According to r2SCAN, Ti2HfC [#65] has an rms electron velocity at the Fermi level of 3.46 10⁵ m/s.